Computed values

According to CAM-B3LYP, Zn2BeMnO4 in I-42m has a computed band gap of 5.49 eV. At the r2SCAN+D3(BJ) level, GaIn3Se3S in R3m (at 3 GPa) shows a lowest optical phonon at the zone centre (negative if imaginary) of 27.58 cm⁻¹. At the PET-OMat-S (machine-learned potential) level, AlZr3Ti2 in P4/mmm shows a formation energy of -0.10 eV/atom. At the DFT-HSE06 level, monoclinic Nb6C5 in C2/m shows a density of states within about 0.4 eV of the Fermi level of 0.291 states/eV per atom.